Crystal; Symmetry; Functional; Mean distance from the Se site to its 6 nearest neighbours [Å]
SnGeSb4Se8; P2/m; r2SCAN; 3.106